DFT results

[HSE06+BSE] Bi₂Se₃ [P2₁/m]: median energy of optical transitions = 2.868 eV